Computed values

Cd$_4$HgZnSe$_3$Te$_3$ (Cm, No. 8) by DFT (PBEsol) → ΔH$_{mix}$ relative to Cd$_5$ZnSe$_3$Te$_3$ (Cm) and Hg$_5$ZnSe$_3$Te$_3$ (Cm) 5.428 meV/atom
scandium indium nitride Sc$_4$InN$_5$ (C2/m, No. 12) by DFT (PBE) → m$_e$* 0.42 m0
magnesium cadmium zinc sulfide MgCdZn$_3$S$_5$ (R3m, No. 160) by DFT (PBEsol) → bulk modulus B$_0$ 69 GPa
zirconium titanium nitride ZrTiN$_2$ (R$\bar{3}$m, No. 166), (10$\bar{1}$0) facet, t$_{film}$ = 4.5 Å by DFT-LDA → work function φ 4.15 eV
potassium nickel selenide KNi$_2$Se$_2$ (I4/mmm, No. 139), (1 0 0) facet, t$_{film}$ = 5.8 Å by DFT (PBEsol) → near-Fermi-level density of states (DOS, window half-width ≈ 0.2 eV) 1.151 states/eV per atom
fluorite-type Al$_2$Cu (Fm$\bar{3}$m, No. 225), Sn on the Al site, substitution level 1/16 by r2SCAN meta-GGA → substitution energy 0.60 eV
Ga2Al3As4Sb (R3m) by DFT (PBEsol) → cell length a 4.076 Å, c 49.88 Å
HfZrO4 (I41/a), neutral Zr vacancy, 24-atom cell by DFT (PBE) → largest local magnetic moment (spin contribution) 0.496 μ_B
In$_3$PAsSb (Cm, No. 8) by PET-MAD-S 1.6 (machine-learned potential) → Voigt–Reuss–Hill shear modulus 24.22 GPa, E$_{VRH}$ 63.16 GPa, Poisson's ratio (Voigt–Reuss–Hill average) 0.304, calculated Vickers hardness (empirical relation) 3.657 GPa, longitudinal acoustic velocity (polycrystalline average) 3.997 km s⁻¹, polycrystalline transverse sound velocity 2.122 km s⁻¹
Mg$_3$HgS$_3$Se (Pm, No. 6), neutral Hg vacancy, 32-site supercell by PBE+D3(BJ) → calculated largest spacing between adjacent energy levels near the Fermi level 1.134 eV, calculated E$_{gap}$ (HOMO-LUMO) 1.134 eV
δ-MoN (P6$_3$mc, No. 186), neutral N vacancy (site 2 of 2), 32-site supercell, μ_N at the N-rich limit by DFT (PBEsol) (remark: doubtful: it includes the strain energy of another functional's geometry) → energy of formation 2.76 eV
AlSb (P3m1), under +2.25% of biaxial strain in the (0001) plane by r²SCANh → calculated largest spacing between adjacent energy levels near the Fermi level 1.513 eV, calculated E$_{gap}$ (HOMO-LUMO) 1.513 eV; vs observed: unstrained AlSb (F-43m): band gap 1.62 eV (300 K)